formula & case & method & remark & result \\
\hline
cuprite (Cu2O) & H interstitial migration, path: the lowest for long-range travel, charge +1 & r²SCAN & not checked against measurements & activation energy for migration under hydrostatic strain, volume change -1.5% 0.291 eV; activation energy for migration under hydrostatic strain, volume change +1.5% 0.257 eV; minimum hopping barrier among orientations at ε_biaxial = -2% in the (001) plane 0.321 eV; minimum hopping barrier among orientations at ε_biaxial = +2% in the (001) plane 0.266 eV; diffusion barrier for the most favourable orientation under uniaxial [110] loading, strain -1% 0.275 eV; diffusion barrier for the most favourable orientation under uniaxial [110] loading, strain +1% 0.271 eV \\
magnesium- and hafnium-codoped wurtzite AlN, with 25% and 25% of cation sites occupied, respectively & zero pressure, one Al24Mg12Hf12N48 SQS & r2SCAN+rVV10 & this method missed its lab check & in-plane optical dielectric constant (perpendicular to c) 4.99; extraordinary component of the high-frequency dielectric tensor, E ∥ c 5.29 \\
Si–Si bond cleavage by water in the presence of aqueous ethylenediamine in the Si model cluster Si(SiH3)F2-SiH3 & 3 added explicit waters, c(etchant) = 1 mol/L, along the associative path & r2SCAN-D4/SMD//B3LYP-D4 & this method missed its lab check & Gibbs free energy of the fourth transition state (H transfer) relative to the separated reactants at 25 °C -20.2 kJ/mol; ΔG of the product complex vs. separated reactants (25 °C) -139.3 kJ/mol \\
I on Se's site in free-standing monolayer InSe & - & r2SCAN+rVV10 & - & most stable charge state for EF at midgap 1 e \\